Calculated properties

VMoSi (space group P-62m) / PBEsol / density of states within about 0.4 eV of the Fermi level 0.609 states/eV per atom